First-principles data

At the HSE06 hybrid DFT level, a (10-11)-oriented IrCo surface (R-3m) (film thickness 9.1 Å) (remark: doubtful: the cells may be in different spin or electronic states, so their differences needn't come from the stated change) shows a net moment of 1.07 μB per atom.
At the HSE06 hybrid DFT level, a (110) film of Sc2HfGa (about 9 Å thick (on the ordered crystal's own axes)) shows a work function of 3.65 eV.
At the HSE06 hybrid DFT level, Y5InSe4 (I4/m) shows a calculated band gap of 0.00 eV.
At the PET-MAD-S 1.6 (machine-learned potential) level, V4Mo (R-3m) shows an elastic constant C44 of 55.05 GPa, a Poisson's ratio (Hill average) of 0.370, a longitudinal speed of sound in a polycrystal of 5.461 km/s, a transverse speed of sound in a polycrystal of 2.478 km/s and an elastic Debye temperature of 346.0 K.